Simulation summary

r²SCAN+rVV10 gives a tetragonal PbZr0.5Ti0.5O3(001) thin film (space group P4mm) with gold (001) top and bottom electrodes shorted together (cation-plane thickness 17, (Zr,Ti)O2 terminations, ordered Zr-Ti alloy, fcc gold electrodes strained to the film, idealized abrupt single-domain model) (remark: not checked against measurements) an out-of-plane polarization in the film's middle as a share of the bulk's of 89 %.
r²SCAN+rVV10 gives a shorted capacitor of polar (Pca21) Hf0.5Zr0.5O2 (111) between Ru(0001) electrodes (6 cation planes thick, ordered alloy, hcp Ru strained to fit the film, abrupt single-domain model, polarization counted from cubic fluorite, with Ge in place of all the outermost cations at its top interface, polarized away from the top interface) (remark: not checked against measurements) an out-of-plane polarization in the film's middle as a share of the bulk's of 77 %.